Computed values

InGaZnO4 (amorphous, quench rate = 270 K/ps), In atom (bonded to 6 O; 3.32 Å from the defect) at an O vacancy (charge +2; the missing O was bonded to 1 In and 2 Zn; nearest metals Zn at 1.9 Å, Zn at 2.3 Å, In at 2.4 Å, Zn at 3.3 Å and In at 3.3 Å) / r²SCAN (remark: such values missed their lab check, which had only other elements; a learned potential made the glass) / quadrupole coupling C_Q of ¹¹⁵In 163 MHz / field-gradient asymmetry η 0.76